Simulation summary

Calculations on monoclinic Ta$_6$Hf$_2$YN$_{10}$ (Pm) with r²SCAN yield a mass per unit volume of 12.41 g/cc, a ΔE vs. competing phases of 143 meV/atom, a cohesive energy (E$_{coh}$) of 7.35 eV atom⁻¹ and a density of states at the Fermi level of 0.12 per eV per atom.